Calculated properties

HSE06 run on Mg3Ag2Al7 [#166], Si replacing Al (7-fold site), 1/28 substitution (remark: doubtful) finished: electronic density of states near the Fermi level (within about 0.4 eV) = 0.279 states/eV per atom
HSEsol run on Co2AlSi2 [#164], Tl replacing Al, 1/6 substitution finished: electronic density of states near the Fermi level (within about 0.4 eV) = 0.225 states/eV per atom
HSE06 run on YSc3CNS2 [#12] finished: electronic density of states near the Fermi level (within about 0.4 eV) = 0.217 states/eV per atom, ΔE_mix vs. P2/m Y4CNS2 and P2/m Sc4CNS2 = 42.03 meV/atom
SG4 run on TiCuAl6 [#123] finished: electronic density of states near the Fermi level (within about 0.4 eV) = 0.514 states/eV per atom
rev-vdW-DF2 run on In3Al5N6P2 [P3m1] finished: electronic density of states near the Fermi level (within about 0.4 eV) = 0.064 states/eV per atom
rVV10 run on Zr3Ir2NiZn2Ga [#8] finished: electronic density of states near the Fermi level (within about 0.4 eV) = 0.645 states/eV per atom
HSE06 run on Sr3Ru4Sn4 [#217] finished: electronic density of states near the Fermi level (within about 0.4 eV) = 0.510 states/eV per atom, modulus of rigidity (Hill average) = 40.93 GPa, modulus of elasticity (Hill average) = 106.7 GPa, elastic stiffness coefficient c11 = 138.6 GPa, elastic stiffness coefficient c12 = 66.40 GPa, elastic stiffness coefficient c44 = 44.51 GPa
HSE06 run on Y2Ni3Cu [#194] finished: electronic density of states near the Fermi level (within about 0.4 eV) = 0.389 states/eV per atom